DFT results

Q: What does optB88-vdW give for LuScHf2Ge8 [Cm, No. 8]?
A: The electronic density of states near the Fermi level (within about 0.4 eV) is 0.322 states/eV per atom and the ΔH_mix relative to ScHfGe4 (Amm2) and LuHfGe4 (Amm2) is 2.670 meV/atom.